Calculated properties

1. silicon (100) surface, 2×1 dimer reconstruction, with one hydrogen atom on each dimer atom, reaction Si-H* + Si2Cl6 → Si-Si(SiCl3)Cl2* + HCl, 1.18 nm² supercell, gas pressure 10 Pa: transition-state theory on r²SCAN+rVV10 (remark: this method missed its lab check on sticking probabilities; with estimated vibrations) log10 of the net rate per site in s⁻¹ at 150 °C, ignoring competing reactions -17.8, log10 of the net rate per site in s⁻¹ at 250 °C, ignoring competing reactions -14.6, log10 of the net rate per site in s⁻¹ at 350 °C, ignoring competing reactions -12.3, log10 of the net rate per site in s⁻¹ at 450 °C, ignoring competing reactions -10.7
2. the reaction Al(C2H5)3Cl* → Al(C2H5)3* + Cl* on Al/Ni-terminated NiAl(110): harmonic transition-state theory on rev-vdW-DF2 (remark: this method missed its lab check on barriers; only an estimate, as no saddle converged) lg(k_fwd/s⁻¹) at 200 °C 9.4, lg(k_fwd/s⁻¹) at 300 °C 10.1, lg(k_fwd/s⁻¹) at 400 °C 10.7, log₁₀(k_−1/s⁻¹), reverse step, per site with θ = 1 for each reacting adsorbate, T = 300 °C 8.6
3. amorphous InGaZnO4 of low density (5.53 g/cm³), Ga atom (bonded to 4 O; 3.58 Å from the defect) at interstitial H (charge -1; as H on metal; nearest metals In at 1.8 Å, In at 2.3 Å, Ga at 3.2 Å, Zn at 3.5 Å and Ga at 3.5 Å): HSE06 on r²SCAN geometries (remark: such values missed their lab check; a learned potential made the glass; usually not the lowest form at this charge) ⁷¹Ga C_Q -9.8 MHz
4. interstitial O2 in amorphous In-Ga-O (In:Ga = 3:1), at a site beside a void where it rests at charge 0 as a triplet O2 molecule, with O bonded to In at 2.64 Å, and O bonded to In at 2.51 Å, In at 2.51 Å: HISS (remark: a learned potential made the glass; not checked against measurements, and a related check on crystals missed; one site in one model; includes a lasting rearrangement of the glass) (0/2−) charge transition level below the CBM 1.27 eV, (0/−) charge transition level below the CBM 1.94 eV, (−/2−) charge transition level below the CBM 0.59 eV
5. polar orthorhombic (Pca21) Hf0.5Zr0.5O2 with Mg on 3.12% of the cation sites and compensating vacancies on 1.56% of the O sites, (001) film at +3% biaxial strain, one quasi-random Zr16Hf15MgO63 cell: DFT-PBEsol (remark: not checked against measurements) calculated bandgap energy (counting any defect levels) 3.66 eV
6. non-crystalline In–Ga–Zn oxide with [In]:[Ga]:[Zn] = 2:2:1, In atom (neighbours O at 2.07, 2.15, 2.15, 2.27, 2.29 and 2.31 Å; nearest metal Zn at 3.17 Å), non-defective cell, melt-quench realization 5: r²SCAN ΔSCF (remark: not checked against measurements; a learned potential made the glass) indium 3d core-level binding energy minus its mean value in the film without defects -0.24 eV
7. dissociative electron capture by gaseous ScO(OH) to give Sc(OH) + O⁻: PBE0-D3(BJ)//ωB97X-D3(BJ) (remark: not checked against measurements) minimum energy thermochemically required for the reaction at 0 K 5.25 eV
8. BaSnO3 in its perovskite form, (110) film at +2% biaxial strain, space group Cmmm, pseudocubic axes a ≤ b, single domain at 0 K and fixed strain: r²SCAN+rVV10 with PBEsol's Born charges and ε∞ (remark: not checked against measurements) mean static relative permittivity 20.6, static dielectric constant εs normal to the film plane 18.1, static relative permittivity along the a axis 19.6, static εr along b 19.5, static εr along c 22.7